4H-silicon carbide, Mg$_{Si}$-F$_{i}$ complex, 4H polytype, charge +1, spin 1, on the quasi-cubic site of Si, about Cs symmetry, nucleus: Si with 4 C at 1.85 to 1.89 Å, 1.85 Å from the atom with the most spin, mean of 2 alike, the higher in isotropic coupling's size of 2 such / hybrid DFT (HSE06) (remark: the isotropic part lacks core polarization) / smallest-magnitude principal value of the ²⁹Si hyperfine tensor: 14.0 MHz / intermediate-magnitude principal value of the ²⁹Si hyperfine tensor: 14.5 MHz / ²⁹Si A-tensor eigenvalue of greatest magnitude: 14.8 MHz
zinc-blende Si$_{0.5}$Ge$_{0.5}$, Zn$_{Si}$ defect, an ordered alloy, charge -1, spin 1/2, about Cs symmetry, nucleus: Si with 4 Ge at 2.40 to 2.41 Å, 6.05 Å from the atom with the most spin, mean of 2 alike / hybrid DFT (HSE06) (remark: probably depends on the cell's size; the isotropic part lacks core polarization) / smallest-magnitude principal value of the ²⁹Si hyperfine tensor: -5.46 MHz / intermediate-magnitude principal value of the ²⁹Si hyperfine tensor: -5.79 MHz / ²⁹Si A-tensor eigenvalue of greatest magnitude: -18.5 MHz
diamond cubic silicon [Fd$\bar{3}$m, cubic], complex of a substitutional gold dopant and vanadium in an interstitial position, charge +2, spin 1, about C2v symmetry, nucleus: Si with 4 Si at 2.34 to 2.42 Å and 1 V at 2.47 Å, 2.47 Å from the atom with the most spin, mean of 2 alike / hybrid DFT (HSE06) (remark: rough, as it's sensitive to the k-mesh; the isotropic part lacks core polarization) / smallest-magnitude principal value of the ²⁹Si hyperfine tensor: 23.7 MHz / intermediate-magnitude principal value of the ²⁹Si hyperfine tensor: 24.0 MHz / ²⁹Si A-tensor eigenvalue of greatest magnitude: 26.3 MHz
hafnon (hafnium silicate), Ti$_{Hf}$ defect, charge -2, spin 1, about Cs symmetry, nucleus: Si with 4 O at 1.60 to 1.63 Å, 3.53 Å from the atom with the most spin / hybrid DFT (HSE06) (remark: the isotropic part lacks core polarization) / smallest-magnitude principal value of the ²⁹Si hyperfine tensor: -2.82 MHz / intermediate-magnitude principal value of the ²⁹Si hyperfine tensor: -3.56 MHz / ²⁹Si A-tensor eigenvalue of greatest magnitude: -4.27 MHz
quartz (silica) [P3$_{2}$21, trigonal], Tc$_{Si}$ defect, charge +1, spin 1, about C2 symmetry, nucleus: Si with 4 O at 1.59 to 1.66 Å, 3.23 Å from the atom with the most spin, mean of 2 alike / hybrid DFT (HSE06) (remark: the isotropic part lacks core polarization) / smallest-magnitude principal value of the ²⁹Si hyperfine tensor: -5.03 MHz / intermediate-magnitude principal value of the ²⁹Si hyperfine tensor: -5.39 MHz / ²⁹Si A-tensor eigenvalue of greatest magnitude: -8.14 MHz
zirconium silicate (ZrSiO$_{4}$) [I4$_{1}$/amd, tetragonal], Y$_{Zr}$-V$_{O}$ complex, charge 0, spin 1/2, about Cs symmetry, nucleus: Si with 3 O at 1.61 to 1.62 Å, with the most spin / hybrid DFT (HSE06) (remark: this charge is never the stable one; the isotropic part lacks core polarization) / smallest-magnitude principal value of the ²⁹Si hyperfine tensor: -493 MHz / intermediate-magnitude principal value of the ²⁹Si hyperfine tensor: -494 MHz / ²⁹Si A-tensor eigenvalue of greatest magnitude: -623 MHz
Si2N2O [Cmc21], C on N's site next to C on N's site, charge 0, spin 1, about C1 symmetry, nucleus: Si with 1 O at 1.62 Å, 2 N at 1.72 to 1.73 Å and 1 C at 1.80 Å, 4.15 Å from the atom with the most spin / hybrid DFT (HSE06) (remark: the isotropic part lacks core polarization) / smallest-magnitude principal value of the ²⁹Si hyperfine tensor: 16.3 MHz / intermediate-magnitude principal value of the ²⁹Si hyperfine tensor: 17.9 MHz / ²⁹Si A-tensor eigenvalue of greatest magnitude: 18.5 MHz